At the r²SCAN, of the electrons alone, at long wavelengths level, LiY3SiSe7 (P63) shows a linear birefringence of 0.038 and an index of refraction (n) of 2.758.
At the r²SCAN, of the electrons alone, at long wavelengths level, cubic PbF₂ shows a linear birefringence of 0.000 and an index of refraction (n) of 1.787. In experiments on PbF2 (Fm-3m), the refractive index is 1.7599 (β, at 643.847 nm, 291.65 K).
At the r²SCAN, of the electrons alone, at long wavelengths level, KSbP₂S₆ (P2₁) shows a linear birefringence of 0.363 and an index of refraction (n) of 2.406.
At the r²SCAN, of the electrons alone, at long wavelengths level, α-TeO₂ (P4₁2₁2) shows a linear birefringence of 0.149 and an index of refraction (n) of 2.275. In experiments on it, the size of the birefringence is 0.16 (paratellurite, single crystal, at 589 nm) and the refractive index is 2.35.
According to HSE06, of the electrons alone, at long wavelengths, PON (Pna21) has a linear birefringence of 0.179 and an index of refraction (n) of 1.620.
According to r²SCAN, of the electrons alone, at long wavelengths, TlAgCdSe2 (P2/m) has a linear birefringence of 0.116 and an index of refraction (n) of 3.040.
According to r²SCAN, of the electrons alone, NbVO₅ (Pmn2₁) has a linear birefringence of 0.219 and an index of refraction (n) of 2.258.
According to HSE06, of the electrons alone, at long wavelengths, CsAlMo₂O₈ (P3̄m1) has a linear birefringence of 0.025 and an index of refraction (n) of 1.629.